Relaxed structures from a DFT study of C2H5 adsorbed on Ru(0001) precovered with 1.9 (EtCp) per nm²

They can include metastable forms and reference structures, such as a clean host or a free molecule. Learned potentials proposed many of the starting structures, and made any amorphous part.

A slab (C23H32Ru100), relaxed in rev-vdW-DF2 with the first 50 atoms held:
155
Lattice="13.5531 0 0 -6.7765 11.7373 0 0 0 25" pbc="T T F"
Ru 0 1.565 6
Ru 2.711 1.565 6
Ru 5.421 1.565 6
Ru 8.132 1.565 6
Ru 10.842 1.565 6
Ru -1.355 3.912 6
Ru 1.355 3.912 6
Ru 4.066 3.912 6
Ru 6.777 3.912 6
Ru 9.487 3.912 6
Ru -2.711 6.26 6
Ru 0 6.26 6
Ru 2.711 6.26 6
Ru 5.421 6.26 6
Ru 8.132 6.26 6
Ru -4.066 8.607 6
Ru -1.355 8.607 6
Ru 1.355 8.607 6
Ru 4.066 8.607 6
Ru 6.776 8.607 6
Ru -5.421 10.955 6
Ru -2.711 10.955 6
Ru 0 10.955 6
Ru 2.711 10.955 6
Ru 5.421 10.955 6
Ru 1.355 0.782 8.138
Ru 4.066 0.782 8.138
Ru 6.777 0.782 8.138
Ru 9.487 0.782 8.138
Ru 12.198 0.782 8.138
Ru 0 3.13 8.138
Ru 2.711 3.13 8.138
Ru 5.421 3.13 8.138
Ru 8.132 3.13 8.138
Ru 10.843 3.13 8.138
Ru -1.355 5.477 8.138
Ru 1.355 5.477 8.138
Ru 4.066 5.477 8.138
Ru 6.777 5.477 8.138
Ru 9.487 5.477 8.138
Ru -2.711 7.825 8.138
Ru 0 7.825 8.138
Ru 2.711 7.825 8.138
Ru 5.421 7.825 8.138
Ru 8.132 7.825 8.138
Ru -4.066 10.172 8.138
Ru -1.355 10.172 8.138
Ru 1.355 10.172 8.138
Ru 4.066 10.172 8.138
Ru 6.777 10.172 8.138
Ru -4.071 8.608 10.24
Ru 0.007 1.57 10.272
Ru 2.722 1.566 10.287
Ru 5.423 1.559 10.264
Ru 8.127 1.566 10.286
Ru 10.846 1.563 10.26
Ru -1.347 3.916 10.272
Ru 1.353 3.925 10.28
Ru 4.074 3.909 10.275
Ru 6.769 3.918 10.258
Ru 9.49 3.918 10.277
Ru -2.706 6.263 10.29
Ru -0.006 6.261 10.254
Ru 2.696 6.259 10.28
Ru 5.431 6.252 10.301
Ru 8.136 6.26 10.268
Ru -1.358 8.605 10.271
Ru 1.353 8.609 10.269
Ru 4.068 8.615 10.282
Ru 6.772 8.606 10.273
Ru 2.717 10.947 10.274
Ru -5.418 10.961 10.263
Ru -2.703 10.953 10.266
Ru 0 10.954 10.294
Ru 5.413 10.955 10.258
Ru 1.391 0.812 12.331
Ru 4.046 0.798 12.332
Ru 6.783 0.758 12.328
Ru 9.468 0.773 12.317
Ru 12.186 0.812 12.343
Ru 2.702 3.081 12.317
Ru 8.159 3.119 12.331
Ru 10.879 3.147 12.318
Ru 0.005 3.157 12.335
Ru -1.336 5.439 12.327
Ru 4.018 5.508 12.333
Ru 9.523 5.471 12.331
Ru 0.025 7.821 12.312
Ru 5.437 7.814 12.32
Ru 8.118 7.824 12.323
Ru 2.699 7.857 12.326
Ru -4.044 10.175 12.339
Ru 1.366 10.175 12.329
Ru 5.422 3.127 12.435
Ru 1.399 5.474 12.415
Ru 6.78 5.485 12.414
Ru -2.706 7.799 12.406
Ru -1.321 10.159 12.442
Ru 6.775 10.162 12.354
Ru 4.078 10.167 12.472
H 3.606 5.369 14.25
C 2.462 5.453 14.294
C 7.871 4.648 14.437
C -3.624 8.576 14.44
C -3.617 10.042 14.447
C 6.606 11.537 14.381
C 12.111 0.506 14.466
C 6.599 2.688 14.502
C 7.971 3.195 14.461
C 5.688 3.799 14.549
C -2.273 8.06 14.532
C -1.384 9.251 14.526
C 6.367 10.11 14.483
C -2.195 10.437 14.509
C 6.484 5.061 14.551
C 4.901 9.935 14.601
C 4.28 11.224 14.619
H 0.777 0.28 14.658
H 9.204 0.594 14.658
H 2.191 4.5 14.785
H 8.698 5.291 14.76
H 2.513 7.599 14.76
H -4.489 7.993 14.781
H 1.75 9.905 14.763
H 6.351 1.682 14.851
H 8.805 2.686 14.945
H -1.878 11.394 14.928
H 12.032 1.474 14.968
H 4.713 3.726 15.035
H -1.005 6.365 14.953
H -0.384 9.217 14.96
H 7.064 9.433 14.98
H -4.37 10.599 15.011
H 5.132 6.657 15.092
H 4.457 9.046 15.051
H -2.721 6.071 15.19
C 2.19 6.641 15.22
H 6.84 7.055 15.228
C -1.933 6.829 15.342
C 2.988 11.607 15.297
C 6.107 6.25 15.411
H 1.116 6.744 15.434
C 2.053 10.469 15.67
H 10.033 0.444 16.206
H 2.726 6.545 16.185
H 1.142 10.854 16.152
H 2.534 9.755 16.357
C -1.779 7.136 16.838
C 6.067 5.907 16.907
H -0.963 7.852 17.018
H 5.31 5.136 17.117
H 7.04 5.524 17.25
H -2.704 7.572 17.247
H -1.553 6.219 17.403
H 5.819 6.797 17.505

A slab (C23H32Ru100), relaxed in rev-vdW-DF2 with the first 50 atoms held:
155
Lattice="13.5531 0 0 -6.7765 11.7373 0 0 0 25" pbc="T T F"
Ru 0 1.565 6
Ru 2.711 1.565 6
Ru 5.421 1.565 6
Ru 8.132 1.565 6
Ru 10.842 1.565 6
Ru -1.355 3.912 6
Ru 1.355 3.912 6
Ru 4.066 3.912 6
Ru 6.777 3.912 6
Ru 9.487 3.912 6
Ru -2.711 6.26 6
Ru 0 6.26 6
Ru 2.711 6.26 6
Ru 5.421 6.26 6
Ru 8.132 6.26 6
Ru -4.066 8.607 6
Ru -1.355 8.607 6
Ru 1.355 8.607 6
Ru 4.066 8.607 6
Ru 6.776 8.607 6
Ru -5.421 10.955 6
Ru -2.711 10.955 6
Ru 0 10.955 6
Ru 2.711 10.955 6
Ru 5.421 10.955 6
Ru 1.355 0.782 8.138
Ru 4.066 0.782 8.138
Ru 6.777 0.782 8.138
Ru 9.487 0.782 8.138
Ru 12.198 0.782 8.138
Ru 0 3.13 8.138
Ru 2.711 3.13 8.138
Ru 5.421 3.13 8.138
Ru 8.132 3.13 8.138
Ru 10.843 3.13 8.138
Ru -1.355 5.477 8.138
Ru 1.355 5.477 8.138
Ru 4.066 5.477 8.138
Ru 6.777 5.477 8.138
Ru 9.487 5.477 8.138
Ru -2.711 7.825 8.138
Ru 0 7.825 8.138
Ru 2.711 7.825 8.138
Ru 5.421 7.825 8.138
Ru 8.132 7.825 8.138
Ru -4.066 10.172 8.138
Ru -1.355 10.172 8.138
Ru 1.355 10.172 8.138
Ru 4.066 10.172 8.138
Ru 6.777 10.172 8.138
Ru -0.001 1.567 10.263
Ru 2.708 1.578 10.292
Ru 5.417 1.561 10.266
Ru 8.135 1.565 10.272
Ru 10.85 1.569 10.271
Ru -1.366 3.912 10.26
Ru 1.357 3.911 10.261
Ru 4.062 3.906 10.28
Ru 6.771 3.909 10.281
Ru 9.5 3.903 10.262
Ru -2.717 6.266 10.287
Ru -0.005 6.26 10.279
Ru 2.715 6.261 10.27
Ru 5.431 6.261 10.28
Ru 8.135 6.251 10.274
Ru -4.066 8.611 10.26
Ru -1.358 8.615 10.276
Ru 1.351 8.611 10.264
Ru 4.066 8.613 10.264
Ru 6.781 8.609 10.265
Ru -5.427 10.953 10.284
Ru -2.712 10.951 10.286
Ru -0.006 10.952 10.265
Ru 2.711 10.961 10.274
Ru 5.428 10.96 10.277
Ru 1.357 0.759 12.32
Ru 4.035 0.785 12.322
Ru 9.536 0.765 12.321
Ru 12.181 0.807 12.325
Ru 5.434 3.131 12.326
Ru 6.767 5.447 12.32
Ru -1.376 5.513 12.33
Ru 1.371 5.502 12.335
Ru 4.104 5.474 12.331
Ru -2.701 7.815 12.326
Ru -0.015 7.816 12.319
Ru 2.707 7.831 12.309
Ru 5.407 7.834 12.348
Ru -4.053 10.181 12.319
Ru 4.065 10.187 12.317
Ru 6.752 0.787 12.353
Ru -0.011 3.113 12.382
Ru 2.699 3.125 12.439
Ru 8.134 3.14 12.354
Ru 10.792 3.125 12.397
Ru 9.528 5.463 12.358
Ru 8.145 7.822 12.403
Ru 1.371 10.16 12.38
Ru 6.781 10.177 12.443
Ru -1.356 10.17 12.46
C 9.582 3.746 14.114
H 8.475 3.389 14.223
H 9.475 4.874 14.307
C 0.161 4.425 14.408
C 1.193 11.351 14.439
C 6.69 0.323 14.465
C 0.492 3.022 14.509
C 1.391 5.212 14.461
H 4.351 5.419 14.496
C 7.114 7.417 14.464
C 5.791 8.056 14.463
C 8.131 8.434 14.534
C 0.955 9.929 14.514
C 1.967 2.936 14.595
C 2.504 4.263 14.598
C 6.026 9.511 14.565
C -0.507 9.74 14.564
C 7.44 9.74 14.578
H 4.034 10.351 14.645
C -1.145 11.027 14.576
H 8.91 0.085 14.745
H 5.022 2.967 14.74
H -0.807 4.848 14.701
H 7.266 6.386 14.796
H 3.861 0.474 14.866
H 6.602 1.268 15.012
H 2.473 2.083 15.047
H -0.159 2.287 14.986
H 1.42 6.182 14.967
H 4.961 7.601 15.012
H -4.436 8.272 14.972
H -0.967 8.841 14.981
H 1.654 9.222 14.965
H -5.659 10.634 15.011
H -3.141 10.483 15.141
H 5.329 11.473 15.086
C 3.811 4.715 15.192
C 5.006 10.423 15.194
H 10.292 2.087 15.343
C -2.433 11.313 15.306
C 10.239 3.185 15.39
H 11.266 3.559 15.508
C 4.772 3.614 15.607
H 5.714 4.034 15.99
H 3.572 5.357 16.064
H 9.671 3.469 16.295
H 4.332 2.972 16.387
C 4.748 10.089 16.671
H 4.351 9.07 16.789
C -2.214 11.531 16.81
H 5.254 0.629 16.997
H 4.019 10.79 17.105
H 3.61 0.02 17.314
H 5.681 10.158 17.252
H -1.786 10.63 17.274

A slab (C23H32Ru100), relaxed in rev-vdW-DF2 with the first 50 atoms held:
155
Lattice="13.5531 0 0 -6.7765 11.7373 0 0 0 25" pbc="T T F"
Ru 0 1.565 6
Ru 2.711 1.565 6
Ru 5.421 1.565 6
Ru 8.132 1.565 6
Ru 10.842 1.565 6
Ru -1.355 3.912 6
Ru 1.355 3.912 6
Ru 4.066 3.912 6
Ru 6.777 3.912 6
Ru 9.487 3.912 6
Ru -2.711 6.26 6
Ru 0 6.26 6
Ru 2.711 6.26 6
Ru 5.421 6.26 6
Ru 8.132 6.26 6
Ru -4.066 8.607 6
Ru -1.355 8.607 6
Ru 1.355 8.607 6
Ru 4.066 8.607 6
Ru 6.776 8.607 6
Ru -5.421 10.955 6
Ru -2.711 10.955 6
Ru 0 10.955 6
Ru 2.711 10.955 6
Ru 5.421 10.955 6
Ru 1.355 0.782 8.138
Ru 4.066 0.782 8.138
Ru 6.777 0.782 8.138
Ru 9.487 0.782 8.138
Ru 12.198 0.782 8.138
Ru 0 3.13 8.138
Ru 2.711 3.13 8.138
Ru 5.421 3.13 8.138
Ru 8.132 3.13 8.138
Ru 10.843 3.13 8.138
Ru -1.355 5.477 8.138
Ru 1.355 5.477 8.138
Ru 4.066 5.477 8.138
Ru 6.777 5.477 8.138
Ru 9.487 5.477 8.138
Ru -2.711 7.825 8.138
Ru 0 7.825 8.138
Ru 2.711 7.825 8.138
Ru 5.421 7.825 8.138
Ru 8.132 7.825 8.138
Ru -4.066 10.172 8.138
Ru -1.355 10.172 8.138
Ru 1.355 10.172 8.138
Ru 4.066 10.172 8.138
Ru 6.777 10.172 8.138
Ru -0.001 1.568 10.264
Ru 2.708 1.577 10.29
Ru 5.417 1.561 10.266
Ru 8.135 1.565 10.272
Ru 10.85 1.569 10.27
Ru -1.366 3.913 10.261
Ru 1.358 3.911 10.261
Ru 4.062 3.905 10.279
Ru 6.771 3.909 10.282
Ru 9.499 3.903 10.261
Ru -2.717 6.266 10.287
Ru -0.005 6.26 10.278
Ru 2.715 6.26 10.27
Ru 5.431 6.26 10.28
Ru 8.135 6.251 10.274
Ru -4.065 8.61 10.26
Ru -1.358 8.614 10.275
Ru 1.351 8.611 10.264
Ru 4.066 8.613 10.264
Ru 6.782 8.609 10.265
Ru -5.428 10.952 10.287
Ru -2.712 10.951 10.286
Ru -0.006 10.953 10.265
Ru 2.71 10.962 10.274
Ru 5.428 10.96 10.277
Ru 1.359 0.759 12.321
Ru 4.035 0.784 12.322
Ru 9.535 0.768 12.321
Ru 12.181 0.809 12.324
Ru 5.432 3.132 12.327
Ru 6.765 5.448 12.32
Ru -1.375 5.514 12.331
Ru 1.374 5.501 12.337
Ru 4.103 5.472 12.328
Ru -2.702 7.815 12.326
Ru -0.015 7.816 12.32
Ru 2.706 7.827 12.309
Ru 5.407 7.83 12.345
Ru -4.051 10.181 12.319
Ru 4.065 10.188 12.319
Ru 6.75 0.787 12.355
Ru -0.012 3.112 12.377
Ru 2.699 3.128 12.447
Ru 8.133 3.14 12.354
Ru 10.792 3.126 12.397
Ru 9.527 5.464 12.357
Ru 8.145 7.823 12.406
Ru 1.371 10.16 12.375
Ru 6.783 10.177 12.438
Ru -1.356 10.169 12.46
C 9.582 3.755 14.111
H 8.477 3.391 14.223
H 9.467 4.884 14.299
C 0.17 4.442 14.403
C 1.187 11.362 14.437
C 6.674 0.314 14.467
C 0.465 3.029 14.504
C 1.418 5.198 14.461
C 7.121 7.411 14.465
C 5.785 8.025 14.463
C 8.116 8.448 14.537
C 0.972 9.936 14.509
C 1.937 2.908 14.597
C 2.509 4.219 14.603
H 4.349 5.372 14.565
C 5.992 9.482 14.563
C -0.486 9.724 14.557
C 7.4 9.741 14.581
H 3.996 10.331 14.566
C -1.147 11 14.576
H 8.897 0.112 14.74
H 5.034 2.922 14.711
H -0.789 4.887 14.692
H 7.292 6.384 14.801
H 3.856 0.429 14.909
H 6.571 1.255 15.016
H 2.42 2.038 15.043
H -0.206 2.313 14.982
H 1.468 6.164 14.972
H 4.962 7.552 15.005
H -4.448 8.306 14.976
H -0.931 8.816 14.972
H 1.681 9.24 14.961
H -5.719 10.644 15.017
H -3.136 10.431 15.142
H 5.278 11.433 15.093
C 3.812 4.644 15.23
C 4.945 10.384 15.161
C -2.431 11.261 15.322
H 10.31 2.111 15.35
C 10.243 3.209 15.391
H 11.265 3.597 15.509
C 4.769 3.526 15.605
H 5.704 3.929 16.023
H 3.562 5.242 16.13
H 4.321 2.843 16.345
H 9.67 3.491 16.293
C 4.603 10.018 16.612
H 4.184 9.004 16.683
C -2.2 11.438 16.83
H 5.267 0.532 17.033
H 3.862 10.72 17.024
H 5.504 10.056 17.243
H -1.764 10.526 17.266
H -3.148 11.646 17.35

A slab (C23H32Ru100), relaxed in rev-vdW-DF2 with the first 50 atoms held:
155
Lattice="13.5531 0 0 -6.7765 11.7373 0 0 0 25" pbc="T T F"
Ru 0 1.565 6
Ru 2.711 1.565 6
Ru 5.421 1.565 6
Ru 8.132 1.565 6
Ru 10.842 1.565 6
Ru -1.355 3.912 6
Ru 1.355 3.912 6
Ru 4.066 3.912 6
Ru 6.777 3.912 6
Ru 9.487 3.912 6
Ru -2.711 6.26 6
Ru 0 6.26 6
Ru 2.711 6.26 6
Ru 5.421 6.26 6
Ru 8.132 6.26 6
Ru -4.066 8.607 6
Ru -1.355 8.607 6
Ru 1.355 8.607 6
Ru 4.066 8.607 6
Ru 6.776 8.607 6
Ru -5.421 10.955 6
Ru -2.711 10.955 6
Ru 0 10.955 6
Ru 2.711 10.955 6
Ru 5.421 10.955 6
Ru 1.355 0.782 8.138
Ru 4.066 0.782 8.138
Ru 6.777 0.782 8.138
Ru 9.487 0.782 8.138
Ru 12.198 0.782 8.138
Ru 0 3.13 8.138
Ru 2.711 3.13 8.138
Ru 5.421 3.13 8.138
Ru 8.132 3.13 8.138
Ru 10.843 3.13 8.138
Ru -1.355 5.477 8.138
Ru 1.355 5.477 8.138
Ru 4.066 5.477 8.138
Ru 6.777 5.477 8.138
Ru 9.487 5.477 8.138
Ru -2.711 7.825 8.138
Ru 0 7.825 8.138
Ru 2.711 7.825 8.138
Ru 5.421 7.825 8.138
Ru 8.132 7.825 8.138
Ru -4.066 10.172 8.138
Ru -1.355 10.172 8.138
Ru 1.355 10.172 8.138
Ru 4.066 10.172 8.138
Ru 6.777 10.172 8.138
Ru -0.002 1.561 10.256
Ru 2.718 1.563 10.26
Ru 5.407 1.562 10.261
Ru 8.135 1.563 10.281
Ru 10.839 1.563 10.274
Ru -1.354 3.909 10.266
Ru 1.36 3.91 10.277
Ru 4.072 3.922 10.292
Ru 6.771 3.915 10.278
Ru 9.48 3.92 10.285
Ru -2.704 6.266 10.261
Ru 0.005 6.266 10.268
Ru 2.716 6.265 10.278
Ru 5.419 6.258 10.258
Ru 8.127 6.257 10.263
Ru -4.062 8.607 10.277
Ru -1.355 8.613 10.279
Ru 1.358 8.607 10.261
Ru 4.066 8.607 10.278
Ru 6.781 8.603 10.292
Ru 2.709 10.95 10.264
Ru -5.421 10.96 10.267
Ru -2.719 10.96 10.273
Ru -0.005 10.956 10.277
Ru 5.418 10.959 10.285
Ru 6.771 0.802 12.345
Ru 9.482 0.792 12.325
Ru -0.012 3.149 12.349
Ru 8.158 3.101 12.319
Ru 10.81 3.117 12.32
Ru 2.723 3.17 12.333
Ru -1.346 5.474 12.312
Ru 1.381 5.465 12.316
Ru 4.058 5.462 12.33
Ru -2.692 7.837 12.336
Ru 5.403 7.835 12.321
Ru -4.039 10.192 12.327
Ru -1.405 10.165 12.334
Ru 4.096 10.168 12.322
Ru 6.767 10.153 12.322
Ru 1.364 0.76 12.374
Ru 4.112 0.783 12.399
Ru 12.194 0.778 12.431
Ru 5.385 3.126 12.357
Ru 9.506 5.465 12.37
Ru -0.004 7.801 12.365
Ru 2.716 7.825 12.436
Ru 8.12 7.834 12.36
Ru 1.371 10.189 12.382
Ru 6.781 5.482 12.45
C 5.287 1.448 14.107
H 6.381 1.077 14.22
H 5.414 2.582 14.277
C 1.092 2.171 14.415
C 9.268 6.789 14.434
C 0.336 9.309 14.44
C 12.95 0.552 14.543
C 0.863 0.741 14.495
C 12.331 1.85 14.504
C -0.176 2.895 14.477
C 9.098 5.351 14.494
C 7.963 7.433 14.484
C 1.877 7.54 14.537
C 0.435 7.856 14.484
C 2.61 8.774 14.522
C 1.659 9.911 14.519
C 7.644 5.1 14.553
C 6.95 6.355 14.578
H 2.034 2.65 14.714
H -3.362 7.299 14.732
H 5.13 7.463 14.825
H -0.569 9.844 14.75
H 11.328 2.048 14.893
H -1.198 4.733 14.937
H 3.611 8.886 14.942
H 1.554 0.063 15
H 7.228 4.18 14.969
H 9.821 4.689 14.974
H 2.265 6.61 14.958
H -0.307 7.249 15.008
H 7.824 8.386 15.002
H 5.711 11.412 14.999
H 0.563 4.813 15.06
H 4.966 5.727 15.105
H 2.916 11.567 15.053
H 7.97 0.163 15.193
C -0.306 4.168 15.283
C 5.636 6.587 15.28
C 4.614 0.945 15.399
C 1.953 11.124 15.376
H -2.27 11.588 15.379
H 3.608 1.374 15.51
H 5.201 1.224 16.294
C -0.399 3.916 16.794
C 5.811 6.83 16.786
C 2.005 10.785 16.872
H -1.281 3.306 17.043
H 6.442 7.71 16.979
H 2.788 10.042 17.088
H 0.492 3.379 17.156
H 1.045 10.367 17.214
H -0.474 4.864 17.348
H 6.286 5.962 17.269
H 4.836 6.999 17.268
H 2.218 11.684 17.47
